DFT results

wurtzite indium monoantimonide in P6_3mc, no. 186, -1.5% uniaxial strain along [1-100] | PBEsol (remark: doubtful: differences from other cells or methods may come from unequal k-meshes, smearings or other settings) | lowest optical phonon at the zone centre (negative if imaginary): 27.71 cm⁻¹
AuBO2 in P3m1 | r2SCAN | lowest optical phonon at the zone centre (negative if imaginary): -209.2 cm⁻¹
t-tellurium | PBE+D4+SOC | lowest optical phonon at the zone centre (negative if imaginary): 79.74 cm⁻¹
diantimony tritelluride in R-3m, no. 166, -2% biaxial strain in the (0001) plane | PET-MAD-S 1.6+D3(BJ) (machine-learned potential) | lowest optical phonon at the zone centre (negative if imaginary): 53.69 cm⁻¹
K1 Li1 Nb2 O6 in R32, no. 155 | SevenNet-l3i5 (machine-learned potential) | lowest optical phonon at the zone centre (negative if imaginary): -213.4 cm⁻¹
WMoO6 in Amm2, -2% biaxial strain in the (001) plane | CHGNet 0.3.0 (machine-learned potential) | lowest optical phonon at the zone centre (negative if imaginary): 56.42 cm⁻¹
Ge5Si in Imm2, -3% uniaxial strain along [100], other dimensions held | PET-MAD-S 1.6 (machine-learned potential) | lowest optical phonon at the zone centre (negative if imaginary): 79.77 cm⁻¹
Ga6P4SbAs in Cm, on the lattice of In6P4SbAs | PBEsol | lowest optical phonon at the zone centre (negative if imaginary): 70.72 cm⁻¹
In1 N2 Sc1 in P4/mmm, no. 123, +3.6% uniaxial strain along [110], other dimensions held | PET-OMat-S (machine-learned potential) | lowest optical phonon at the zone centre (negative if imaginary): -86.43 cm⁻¹
I6 Na2 Pb1 Sn1 in P4/mmm, no. 123 | PBEsol | lowest optical phonon at the zone centre (negative if imaginary): -78.98 cm⁻¹
Au1 Bi1 Sr1 in P6_3/mmc, no. 194 | PBE | lowest optical phonon at the zone centre (negative if imaginary): -27.20 cm⁻¹
Mo1 Si4 Ti2 Zr1 in Pmmm, no. 47 | PET-MAD-S 1.6 (machine-learned potential) | lowest optical phonon at the zone centre (negative if imaginary): -144.3 cm⁻¹